{"formula": "Si", "case": "Ru_{i} center, charge -1, spin 1/2, about D2d symmetry, nucleus: Si with 4 Si at 2.35 to 2.36 Å, 4.51 Å from the atom with the most spin, mean of 8 alike", "xc": "PBEsol on HSE06 geometries", "N↑ − N↓ in the atom's Voronoi cell [electrons]": 0.010}